At the r2SCAN level, the point defect N_{O} in barium indium oxide (Ba4In2O) (No. 11) (substitution level 1/4) shows an electronic DOS in a window of about ±0.4 eV centered on the Fermi energy of 0.716 states/eV per atom.
At the rSCAN level, Au4Ni4PdAgSr2 (No. 5) (remark: doubtful: the average over energy may be far from the value at the Fermi level itself, and can even change the other way) shows an electronic DOS in a window of about ±0.4 eV centered on the Fermi energy of 0.913 states/eV per atom.
According to HSE06, the point defect Si_{Ge} in calcium palladium indium germanide (Ca3PdIn3Ge2) (No. 157) (substitution level 1/6) (remark: doubtful: the k-mesh, or the interpolation on it, may be too coarse) has an electronic DOS in a window of about ±0.4 eV centered on the Fermi energy of 0.256 states/eV per atom.
According to PBEsol, the point defect Ag_{Cu} in Co-Cu compound Co5Cu2 (No. 166) (x_Ag = 12.5%) has an electronic DOS in a window of about ±0.4 eV centered on the Fermi energy of 0.921 states/eV per atom, a spin polarisation near the Fermi level of -59.99 %, a total spin moment m_s of the cell of 31.91 μB and a max. atomic spin moment m_s of 1.654 μB.
According to r2SCAN, the Hf-Zr-Ru-Co compound HfZr3Ru4Co16 (No. 215) has an electronic DOS in a window of about ±0.4 eV centered on the Fermi energy of 0.990 states/eV per atom, a spin polarisation near the Fermi level of -54.91 %, a max. atomic spin moment m_s of 1.786 μB and an E_mix (ref. ZrRuCo4 and HfRuCo4, both F-43m) of 0.170 meV atom⁻¹.
At the r2SCAN+SOC level, the point defect V_{Ca}^0 in Ca-Ga-Bi compound Ca2GaBi4 (No. 139) (simulation box of 28 atoms) shows an electronic DOS in a window of about ±0.4 eV centered on the Fermi energy of 0.418 states/eV per atom.
According to PBEsol, Ga2In2N3As (No. 160) has an electronic DOS in a window of about ±0.4 eV centered on the Fermi energy of 0.078 states/eV per atom.
According to PBEsol, the Ca-Mg-La-Ag compound CaMgLaAg (No. 99) has an electronic DOS in a window of about ±0.4 eV centered on the Fermi energy of 0.856 states/eV per atom.
At the r2SCAN level, BiSbTe3 (No. 12) (remark: doubtful: it relaxed to a cell whose proportions differ from the given one's by over 8%) shows an electronic DOS in a window of about ±0.4 eV centered on the Fermi energy of 0.200 states/eV per atom.
According to r2SCAN, the point defect Pb_{As} (9-fold site) in yttrium ruthenium arsenide (YRu6As4) (No. 187) (substitution level 1/12) has an electronic DOS in a window of about ±0.4 eV centered on the Fermi energy of 0.557 states/eV per atom.
According to rev-vdW-DF2, the point defect O_{i}^0 in MoTiS3Se (No. 160) (simulation box of 24 atoms) has an electronic DOS in a window of about ±0.4 eV centered on the Fermi energy of 0.209 states/eV per atom.
According to r2SCAN, the point defect Vac_{Nb}^0 (next to 12 Nb and 2 V) in Nb-V compound Nb7V (No. 139) (simulation box of 32 atoms) has an electronic DOS in a window of about ±0.4 eV centered on the Fermi energy of 1.357 states/eV per atom.
According to PBEsol, the point defect V_{N}^0 in ZnHf4N2S (No. 187) (simulation box of 32 atoms) has an electronic DOS in a window of about ±0.4 eV centered on the Fermi energy of 0.414 states/eV per atom.
According to vdW-DF3-opt2, the point defect In_{Hf} in hafnium germanide (Hf2Ge) (No. 140) (substitution level 1/16) has an electronic DOS in a window of about ±0.4 eV centered on the Fermi energy of 0.515 states/eV per atom.
At the r2SCAN level, the Ba-Au-Ga-Al compound Ba2AuGa3Al4 (No. 115) shows an electronic DOS in a window of about ±0.4 eV centered on the Fermi energy of 0.339 states/eV per atom.
According to HSE12s, the point defect Si_{C} (site 2 of 4) in hafnium titanium carbide (Hf5Ti2C7) (No. 12) (substitution level 1/21) has an electronic DOS in a window of about ±0.4 eV centered on the Fermi energy of 0.122 states/eV per atom.
At the vdW-DF-C09 level, the point defect Pt_{Ir} in Ti-Ir-Au compound Ti4IrAu (No. 123) (substitution level 1/4) shows an electronic DOS in a window of about ±0.4 eV centered on the Fermi energy of 0.658 states/eV per atom.
At the r2SCAN level, La3P2 (R-3m) shows an electronic DOS in a window of about ±0.4 eV centered on the Fermi energy of 0.866 states/eV per atom.
At the LDA level, the point defect V_{Y}^0 in Y-Cu-Ga compound YCu3Ga2 (No. 65) (simulation box of 36 atoms) shows an electronic DOS in a window of about ±0.4 eV centered on the Fermi energy of 0.393 states/eV per atom.
According to PBEsol, indium sulfide (In3S) (No. 166) has an electronic DOS in a window of about ±0.4 eV centered on the Fermi energy of 0.362 states/eV per atom.
According to PBEsol, the point defect Ca_{La}^0 (site 1 of 2) in calcium lanthanum sulfide (CaLa5S8) (No. 82) (simulation box of 28 atoms) has an electronic DOS in a window of about ±0.4 eV centered on the Fermi energy of 0.463 states/eV per atom.
At the r2SCAN level, the point defect V_{Pt}^0 in Nb-Ru-Pt compound NbRu2Pt (No. 123) (simulation box of 32 atoms) shows an electronic DOS in a window of about ±0.4 eV centered on the Fermi energy of 0.768 states/eV per atom.
At the LDA level, the La-Ag-Ga-Al compound La2Ag3GaAl4 (No. 115) shows an electronic DOS in a window of about ±0.4 eV centered on the Fermi energy of 0.506 states/eV per atom.
At the HSEsol+SOC level, the Mg-Ag-Pd-Zn compound MgAgPdZn (No. 47) (remark: doubtful: it relaxed to a cell whose proportions differ from the given one's by over 8%) shows an electronic DOS in a window of about ±0.4 eV centered on the Fermi energy of 0.282 states/eV per atom and an E_mix (ref. MgAg2Zn and MgPd2Zn, both P4/mmm) of 24.63 meV atom⁻¹.